DFT results

| Formula | Space group | Theory | Remark | Signed birefringence (n_ε − n_ω) |
|---|---|---|---|---|
| YAgS₂ | P3m1, no. 156 | r2SCAN meta-GGA | doubtful: two programs disagree under PBEsol | 0.004 |
| ordered Mg₀.₂₅Cd₀.₇₅Se | P4̄3m, no. 215 | DFT-LDA | - | 0.000 |